* gaseous CoCl2(py), name: dichloro(pyridine)cobalt: G0W0@ωB97X-D3(BJ)//ωB97X-D3(BJ) (remark: not checked against measurements) binding energy of occupied level 37 counted down from the HOMO, degenerate levels counted once 30.4 eV